A scandium–fluorine defect pair (Sc_Si–Fᵢ) in 4H-silicon carbide (4H phase, charge state 0, on the C site coordinated by 4 Si at 1.89 Å and the Si site coordinated by 4 C at 1.88 to 1.89 Å) was studied in r2SCAN (remark: such values missed their lab check), where its initial-state Si 2p core-level binding-energy shift relative to the perfect crystal (single atom 3.2 Å from the defect center, lower value of the 2 inequivalent sites at that distance) equals -0.14 eV, its initial-state Si 2p core-level binding energy shift relative to the pristine crystal, averaged over 3 atoms at 3.2 Å from the defect center (higher value of 2 inequivalent site types at that distance) equals 0.03 eV, its Si 2p ΔBE (initial state, defective minus perfect crystal, 2-atom average at 3.3 Å from the defect center) equals -0.09 eV, its C 1s ΔBE (initial state, defective minus perfect crystal, 2-atom average at 3.5 Å from the defect center) equals 0.17 eV, its C 1s ΔBE (initial state, defective minus perfect crystal, 2-atom average at 4.8 Å from the defect center) equals -0.20 eV and its Si 2p binding energy shift relative to defect-free bulk in the initial-state approximation (single atom 5.1 Å from the defect centre) equals 0.25 eV.